PET-OMat-S (machine-learned potential) gives the (101) surface of Hf3FeRh2 (space group P4/mmm) (11.9 Å film) a surface energy of 1.97 J/m2.

rMS-RPBEl predicts that TiPdZn2 (space group F-43m, no. 216) has a density of states within about 0.2 eV of the Fermi level of 0.487 states/eV per atom and a mean Fermi velocity of 3.356 10⁵ m/s.

r²SCAN+rVV10 gives Mn2NiO8 (space group P-3) a mean electron mass of 1.69 m_e.

r2SCAN meta-GGA gives a neutral N vacancy (next to 4 V and 2 Zr) in HfZr3VN5 (space group I4mm) (50-atom cell) (remark: not the ground state) a mean outward shift of the defect site's first shell of neighbours of -0.010 Å and a largest shift of a host atom of 0.032 Å.